Computed values

Compound  Case  Functional  Remark  Energy of mixing from Nb2SeTe3 and Nb2STe3 as such sheets [meV/atom]
ordered NbSe$_{0.25}$S$_{0.25}$Te$_{1.5}$  atomically thin sheet  GGA-PBE  doubtful: it includes the strain energy of another functional's geometry  -0.582